Calculated properties

## orthorhombic SnIrO₄ in Cmmm
DFT (r2SCAN) results
remark: the magnetic order is undecided
magnetic moment per atom: 0.00 μ_B/atom

## Cu2Sb-type MnAlGe in P4/nmm
DFT-PBEsol results
magnetic moment per atom: 0.58 μ_B/atom
experiment: saturation moment per atom = 0.567 μB (Cu2Sb type, spontaneous moment)